Simulation summary

HSE06 gives a C dangling bond (backed by three Si, a C adatom over a second-layer C) with added H near the interface of SiO2 on the polar faces of 4H-SiC (model 2) (0.4 Å into the a-SiO2 from interface 1, (0001) Si face of 4H-SiC in contact with SiO2) (remark: one site in one model; a lower structure may be missing; this method missed its lab check) a binding energy (positive if bound) relative to interstitial H 7.2 Å into the 4H-SiC (Fermi level at mid-gap of 4H-SiC) of 3.56 eV and a binding energy (positive if bound) relative to interstitial H 7.2 Å into the 4H-SiC (Fermi level at the CBM of 4H-SiC) of 3.57 eV.